Calculated properties

compound	symmetry	case	functional	remark	largest local spin magnetic moment μ_spin [μ_B]
orthorhombic Sr₃CaFePtO₈	Amm2	-	hybrid DFT (HSE06)	-	3.600
thortveitite-type Co₂As₂O₇(110) surface	-	5.0 Å thick	HISS	-	2.694
orthorhombic GdCrO₃(001) surface	Pnma	10.5 Å thick	DFT (r2SCAN)	not the ground state	6.936
rhombohedral LiTbSe₂(112̄0) surface	R3̄m	4.0 Å thick	HISS	-	6.000